{"compound": "amorphous Hf15.7Ti9.9Al4.8Si3.8O65.9", "method": "r²SCAN", "remark": "a learned potential made the glass", "static dielectric constant": 16.598}
{"compound": "amorphous Sn20.7Ga7.3In6.2Zn2.2O63.7", "method": "r²SCAN", "remark": "a learned potential made the glass", "static dielectric constant": 14.039}